First-principles data

With r2SCAN+rVV10, we obtain for GeSbTe3 [R3m] a shear modulus of 11 GPa and a Young's modulus E of 29 GPa.
Calculations on HgIBr [Cmc21] with r2SCAN+rVV10 yield a shear modulus of 6 GPa and a Young's modulus E of 14 GPa.
Calculations on Al7BN8 [Cm] with r2SCAN+rVV10 yield a shear modulus of 138 GPa and a Young's modulus E of 344 GPa.
With r2SCAN meta-GGA, we obtain for Zr8Pd3In [P4/mmm] a shear modulus of 43 GPa and a Young's modulus E of 115 GPa.
Calculations on Er2MgCu2 [P4/mbm] with r2SCAN meta-GGA yield a shear modulus of 15 GPa and a Young's modulus E of 42 GPa.
With r2SCAN+rVV10, we obtain for Zn3BeSe4 [P-43m] a shear modulus of 35 GPa and a Young's modulus E of 89 GPa.
Calculations on HfNi2Si2 [I4/mmm] with r2SCAN meta-GGA yield a shear modulus of 86 GPa and a Young's modulus E of 225 GPa.
Calculations on Rb2ZnTe2 [Ibam] with r2SCAN meta-GGA yield a shear modulus of 8 GPa and a Young's modulus E of 21 GPa.
Calculations on CaFe2O4-type BaHo2O4 with r2SCAN+rVV10 yield a shear modulus of 68 GPa and a Young's modulus E of 174 GPa.
Calculations on La4PdCu3 [Pm] with DFT-LDA yield a shear modulus of 15 GPa and a Young's modulus E of 42 GPa.
Calculations on Sc4P3Te [R-3m] with r2SCAN+rVV10 yield a shear modulus of 66 GPa and a Young's modulus E of 160 GPa.
With r2SCAN meta-GGA, we obtain for Ni2ZnB [C2/m] a shear modulus of 75 GPa and a Young's modulus E of 199 GPa.
Calculations on loellingite FeAs2 with r2SCAN meta-GGA yield a shear modulus of 127 GPa and a Young's modulus E of 297 GPa.
With r2SCAN+rVV10, we obtain for BaTa2O6 [P-31m] a shear modulus of 40 GPa and a Young's modulus E of 107 GPa.
Calculations on Mn3Co [Immm] with r2SCAN meta-GGA yield a shear modulus of 68 GPa and a Young's modulus E of 170 GPa.
With r2SCAN meta-GGA, we obtain for Ta2NbRh3 [Pmma] a shear modulus of 67 GPa and a Young's modulus E of 184 GPa.